DFT results

Calculations on Tl2ZnGeCl6 [#148] with r2SCAN+rVV10 yield an EFG Vzz (Ge) of 0.40 ×10²¹ V/m², a (Vxx − Vyy)/Vzz at the Ge site of 0.00, an abs(CQ) for Ge of 1.87 MHz, a maximum germanium nuclear quadrupole resonance (NQR) frequency of 0.312 MHz, an EFG Vzz (Cl) of 11.8 ×10²¹ V/m² and a (Vxx − Vyy)/Vzz at the Cl site of 0.03. With r2SCAN, we obtain for YRuF6 [#12] an EFG Vzz (Y) of -3.45 ×10²¹ V/m², a (Vxx − Vyy)/Vzz at the Y site of 0.17, an EFG Vzz (Ru) of -25.0 ×10²¹ V/m², a (Vxx − Vyy)/Vzz at the Ru site of 0.01, an abs(CQ) for Ru of 278 MHz and a maximum ruthenium nuclear quadrupole resonance (NQR) frequency of 83.3 MHz.